Calculated properties

PET-MAD-S 1.6 (machine-learned potential) gives palladium nickel silicide (PdNiSi2) in #11 (-0.75% biaxial strain in the (001) plane) an atomic volume of 13.3 Å3/atom.

PBE gives GeSi2 in C2/m (+1.5% uniaxial strain along [100]) an atomic volume of 21.7 Å3/atom.

PBE predicts that MnPtGe in P-62m has an atomic volume of 15.5 Å3/atom.

PET-MAD-S 1.6 (machine-learned potential) predicts that ordered Ta0.5Nb0.5N in #174 (-3% biaxial strain in the (0001) plane) has an atomic volume of 11.0 Å3/atom.